crystal; symmetry; method; result
SrIn6Ga2; P4/mmm, tetragonal; DFT (r2SCAN); "ε_2 at 0.5 eV excluding the intraband (Drude) term 155; ε_2 at 0.75 eV excluding the intraband (Drude) term 82; ε_2 at 1 eV excluding the intraband (Drude) term 60; ε_2 at 1.25 eV excluding the intraband (Drude) term 53; ε_2 at 1.5 eV excluding the intraband (Drude) term 47; ε_2 at 2 eV excluding the intraband (Drude) term 24"
PdAuAl2; P4/mmm, tetragonal; DFT (r2SCAN); "ε_2 at 3 eV excluding the intraband (Drude) term 10; ε_2 at 5 eV excluding the intraband (Drude) term 4.8"
LaNi2GaN; Cmcm, orthorhombic; DFT (r2SCAN); "ε_2 at 3 eV excluding the intraband (Drude) term 8.1; ε_2 at 5 eV excluding the intraband (Drude) term 6.1"
Nb5Ge3B; P63/mcm, hexagonal; DFT (r2SCAN); "ε_2 at 3 eV excluding the intraband (Drude) term 15; ε_2 at 5 eV excluding the intraband (Drude) term 13"
Au4InSn5; Immm; DFT (r2SCAN); "ε_2 at 0.5 eV excluding the intraband (Drude) term 95; ε_2 at 0.75 eV excluding the intraband (Drude) term 82; ε_2 at 1 eV excluding the intraband (Drude) term 68; ε_2 at 1.25 eV excluding the intraband (Drude) term 51; ε_2 at 1.5 eV excluding the intraband (Drude) term 34; ε_2 at 2 eV excluding the intraband (Drude) term 18"
La9Al3O2; P-3m1; DFT (r2SCAN); "ε_2 at 3 eV excluding the intraband (Drude) term 6.8; ε_2 at 5 eV excluding the intraband (Drude) term 8.2"
CeRuPO; P4/nmm; DFT (r2SCAN); "ε_2 at 0.5 eV excluding the intraband (Drude) term 24; ε_2 at 0.75 eV excluding the intraband (Drude) term 23; ε_2 at 1 eV excluding the intraband (Drude) term 14; ε_2 at 1.25 eV excluding the intraband (Drude) term 14; ε_2 at 1.5 eV excluding the intraband (Drude) term 17; ε_2 at 2 eV excluding the intraband (Drude) term 12"
Ca2TaIr4Ga3; P-4m2, tetragonal; DFT (r2SCAN); "ε_2 at 0.5 eV excluding the intraband (Drude) term 35; ε_2 at 0.75 eV excluding the intraband (Drude) term 31; ε_2 at 1 eV excluding the intraband (Drude) term 27; ε_2 at 1.25 eV excluding the intraband (Drude) term 30; ε_2 at 1.5 eV excluding the intraband (Drude) term 27; ε_2 at 2 eV excluding the intraband (Drude) term 20"
Nb5Se4; I4/m; DFT (r2SCAN); "ε_2 at 3 eV excluding the intraband (Drude) term 13; ε_2 at 5 eV excluding the intraband (Drude) term 9.0"
Sc5Ir4Ga; P4/mmm, tetragonal; DFT (r2SCAN); "ε_2 at 0.5 eV excluding the intraband (Drude) term 61; ε_2 at 0.75 eV excluding the intraband (Drude) term 56; ε_2 at 1 eV excluding the intraband (Drude) term 58; ε_2 at 1.25 eV excluding the intraband (Drude) term 42; ε_2 at 1.5 eV excluding the intraband (Drude) term 29; ε_2 at 2 eV excluding the intraband (Drude) term 15"
Pd8SnBi2; Immm, orthorhombic; DFT (r2SCAN); "ε_2 at 3 eV excluding the intraband (Drude) term 9.9; ε_2 at 5 eV excluding the intraband (Drude) term 7.2"
CeOsSi3; I4mm, tetragonal; DFT (r2SCAN); "ε_2 at 3 eV excluding the intraband (Drude) term 17; ε_2 at 5 eV excluding the intraband (Drude) term 11"
Ti5Rh4Zn; P4/mmm, tetragonal; DFT (r2SCAN); "ε_2 at 3 eV excluding the intraband (Drude) term 18; ε_2 at 5 eV excluding the intraband (Drude) term 12"
Hf6O; P-31m, trigonal; DFT (r2SCAN); "ε_2 at 0.5 eV excluding the intraband (Drude) term 31; ε_2 at 0.75 eV excluding the intraband (Drude) term 43; ε_2 at 1 eV excluding the intraband (Drude) term 33; ε_2 at 1.25 eV excluding the intraband (Drude) term 27; ε_2 at 1.5 eV excluding the intraband (Drude) term 23; ε_2 at 2 eV excluding the intraband (Drude) term 21"
Ni3Sn2As2; R-3m, rhombohedral; DFT (r2SCAN); "ε_2 at 0.5 eV excluding the intraband (Drude) term 42; ε_2 at 0.75 eV excluding the intraband (Drude) term 38; ε_2 at 1 eV excluding the intraband (Drude) term 35; ε_2 at 1.25 eV excluding the intraband (Drude) term 32; ε_2 at 1.5 eV excluding the intraband (Drude) term 26; ε_2 at 2 eV excluding the intraband (Drude) term 28"
Nb2CoB2; P4/mbm, tetragonal; DFT (r2SCAN); "ε_2 at 3 eV excluding the intraband (Drude) term 18; ε_2 at 5 eV excluding the intraband (Drude) term 11"